Task: estimate the PBEsol result for Ba₂Y₂O₅ [C2/m, No. 12].
Answer: electron effective mass 0.69 electron masses

Q: What does PBEsol give for MgB2O4 [Cccm]?
A: The electron effective mass is 0.57 electron masses.